With isotropic Eliashberg theory in r2SCAN, we obtain for Sc5O6 (C2/m) (spin-orbit: if heavy) a superconducting temperature by isotropic Eliashberg theory in r2SCAN, with any correction for spin-orbit coupling of 0.5 K. With isotropic Eliashberg theory in r2SCAN, we obtain for NiCu3 (Pm-3m) a superconducting temperature by isotropic Eliashberg theory in r2SCAN, with any correction for spin-orbit coupling of 0.0 K. With Eliashberg theory (on r2SCAN's linear response, with PBEsol's spin-orbit correction), we obtain for Ti2WPd (Fm-3m) (spin-orbit: if heavy) a superconducting temperature by isotropic Eliashberg theory in r2SCAN, with any correction for spin-orbit coupling of 0.0 K, a superconducting temperature by anisotropic Eliashberg theory in r2SCAN, with any correction for spin-orbit coupling of 0.0 K, an electron-phonon coupling λ of 0.14, a logarithmic mean energy of the phonons that couple of 21.0 meV, a Sommerfeld coefficient γ in r2SCAN, with any correction for spin-orbit coupling of 4.21 mJ/(mol K²) and a product of λ and the phonons' mean square energy in r2SCAN, with any correction for spin-orbit coupling of 79 meV². Calculations on Mg6Rh5Cu (Immm) with isotropic Eliashberg theory in r2SCAN yield a superconducting temperature by isotropic Eliashberg theory in r2SCAN, with any correction for spin-orbit coupling of 0.0 K.